Computed values

- PbSi₅Ge₆ in Cm: HSE06 computed Eg 0.49 eV
- TaVS₅ in Pmm2, 2D slab, 1 layer thick: PBE+D3(BJ) (remark: doubtful) electron work function 5.77 eV